First-principles data

wurtzite GaN (P63mc), Li on Ga's site next to Mg on Ga's site, charge -1, spin 1, about Cs symmetry, nucleus: Ga with 4 N at 1.90 to 1.96 Å, 3.93 Å from the atom with the most spin, mean of 2 alike | DD-PBE0 on HSE06 geometries | e²qQ/h for ⁶⁹Ga: 18.5 MHz | integrated spin magnetization in the atom's Voronoi volume: -0.005 electrons